{"compound": "Ti4C(10-11) surface", "space_group": "R-3m", "system": "10.3 Å thin film", "method": "vdW-DF-cx", "remark": "doubtful: it includes the strain energy of another functional's geometry", "surface energy per unit area [J/m^2]": 2.52}
{"compound": "Ca2YGa6", "system": "slab cut parallel to the (10-10) plane, ~13 Å slab cut parallel to {11-20} of the hexagonal parent structure, with Sr occupying the outermost Ca sites", "method": "r²SCAN", "theoretical VBM–CBM gap [eV]": 0.00}
{"compound": "Ta3TiPt2Al6", "space_group": "P3m1", "method": "r²SCAN", "mean atomic volume [Å³/atom]": 15.4}
{"compound": "Au3Cu2(001) surface", "space_group": "Immm", "system": "7.5 Å thin film", "method": "r²SCAN", "density of electronic states g(E) within roughly 0.2 eV on either side of the Fermi level [states/eV per atom]": 0.279}
{"compound": "SrPbZn2O2S2", "space_group": "P3m1", "method": "HSE12", "theoretical smallest valence-to-conduction band gap at the same k-point [eV]": 3.711}
{"compound": "Ti2AgAl3", "space_group": "C2/m", "system": "gold atom occupying a silver lattice site, site fraction 1/6", "method": "PET-OMat-S (machine-learned potential)", "substitution energy E_sub [eV]": -0.87}
{"compound": "La2AsTe(110) surface", "space_group": "P4/mmm", "system": "12.5 Å thin film", "method": "AM05", "work function Φ [eV]": 2.71}
{"compound": "MgAg2Cu(100) surface", "space_group": "I-4m2", "system": "3.9 Å thin film", "method": "r2SCAN+rVV10", "density of electronic states g(E) within roughly 0.2 eV on either side of the Fermi level [states/eV per atom]": 0.372}
{"compound": "SrCaIr2Si2", "space_group": "P4mm", "system": "Ni substituting for Ir, 1 in 8", "method": "r2SCAN+rVV10", "remark": "doubtful: it includes the strain energy of another functional's geometry", "substitution energy E_sub [eV]": 0.96}
{"compound": "CuGa4AlO8", "space_group": "F-43m", "system": "neutral vacancy on the gallium sublattice, supercell size: 28 atoms", "method": "r²SCAN", "avg. 1NN radial relaxation around the defect (+ outward, − inward) [Å]": 0.174, "max. displacement of host atoms [Å]": 0.277}
{"compound": "Y2AuZn", "space_group": "Fm-3m", "method": "r²SCAN", "formation energy from the elements [eV per atom]": -0.67}
{"compound": "Co4Pt5Cu", "space_group": "Cm", "method": "GGA-PBEsol", "formation energy from the elements [eV per atom]": 0.02}